DFT results

When PtBr₂F₂ (#14) is calculated with rev-vdW-DF2, the formation energy is -0.81 eV per atom.
When LiZn₂Ta₂F₁₅ (#158) is calculated with DFT (r2SCAN), the formation energy is -3.19 eV per atom.
When Ca2PdAu (Fm-3m) is calculated with DFT (r2SCAN), the formation energy is -0.75 eV per atom.
When MnNb₂O₃ (#123) is calculated with DFT (PBEsol), the formation energy is -1.89 eV per atom.
When BaLa₇Zr₆N₁₄ (#148) is calculated with DFT (r2SCAN), the formation energy is -1.60 eV per atom.
When Ir₁₀Cu₂Au₁₆Be₁₂Cd₂Al₃ (#12) is calculated with DFT (r2SCAN), the formation energy is -0.42 eV per atom.
When Be₂GaAlAs₂Te₂ (#6) is calculated with r2SCAN+rVV10, the formation energy is -0.47 eV per atom.
In experiments on GaTe (C2/m), the formation enthalpy is -78.8 kJ/mol (298 K, calorimetry). We ran hybrid DFT (HSE06) on monoclinic GaTe (#12) and found that its formation energy is -0.47 eV per atom.
When Al₂GeO₄F₂ (#136) is calculated with DFT (r2SCAN), the formation energy is -2.86 eV per atom.
When Rb₂YPd₅As₂ (#63) is calculated with DFT (r2SCAN), the formation energy is -0.68 eV per atom.
When ZnMoO4 (P-1) is measured, the formation enthalpy is -1.9687 eV/atom. We ran r2SCAN+rVV10 on wolframite-type ZnMoO₄ and found that its formation energy is -2.03 eV per atom.
When NaLiCa2Lu2Si2O8F4 (P21) is calculated with DFT (r2SCAN), the formation energy is -3.47 eV per atom.
We ran DFT (r2SCAN) on PtRuO4 (Cmmm) and found that its formation energy is -0.92 eV per atom.
We ran r2SCAN+D4 on ikunolite (Bi₄S₃) and found that its formation energy is -0.28 eV per atom.
We ran r2SCAN+rVV10 on Ba₄Hf₃O₈(O₂)₂ (#15) and found that its formation energy is -3.23 eV per atom.
We ran r2SCAN+rVV10 on Sc₅SbTe₅ (#12) and found that its formation energy is -1.37 eV per atom.
When KCu3Ni3Sc(P2O7)4 (P2) is calculated with r2SCAN+U, the formation energy is -2.21 eV per atom.
When Ba₄PdSe₃ (#187) is calculated with r2SCAN+rVV10, the formation energy is -1.88 eV per atom.
When Ti₃Cu₂Ag (#129) is calculated with DFT (r2SCAN), the formation energy is -0.05 eV per atom.
When V₂O₃(SO₄)₂ (#5) is calculated with r2SCAN+rVV10, the formation energy is -1.86 eV per atom.
When Th₁₁O₁₂Te₁₀ (#139) is calculated with r2SCAN+rVV10, the formation energy is -3.05 eV per atom.
When Rb₂K₅Li₅Ba₅Zn₆GeF₃₆ (#8) is calculated with DFT (r2SCAN), the formation energy is -3.19 eV per atom.
When PbLa2Bi9O2Se7 (Cm) is calculated with DFT (r2SCAN), the formation energy is -0.93 eV per atom.
As measured, ZnSeO4 (phase not stated) has a formation enthalpy of -664.73 kJ/mol (298.15 K, solution calorimetry). When ZnSeO₄ (#62) is calculated with r2SCAN+rVV10, the formation energy is -1.08 eV per atom.
When Ta₂W₂C₃ (#139) is calculated with DFT (r2SCAN), the formation energy is -0.34 eV per atom.
When LaC₆ (#194) is calculated with r2SCAN+rVV10, the formation energy is -0.16 eV per atom.
When TmMoO₄Br (#12) is calculated with DFT (r2SCAN), the formation energy is -2.65 eV per atom.
In the lab, MgSe (phase not stated) shows a formation enthalpy of -1.41 eV/atom (298 K). We ran HSEsol on zinc-blende MgSe (#216) and found that its formation energy is -1.41 eV per atom.
We ran DFT (r2SCAN) on Li₃NdAs₂ (#164) and found that its formation energy is -1.16 eV per atom.
We ran DFT (r2SCAN) on AuSbTe (#198) and found that its formation energy is -0.06 eV per atom.
When La5ON4 (I4/m) is calculated with DFT (PBEsol), the formation energy is -1.74 eV per atom.
We ran DFT (r2SCAN) on BiMn₃(IO₃)(SeO₃)₇ (#1) and found that its formation energy is -1.05 eV per atom.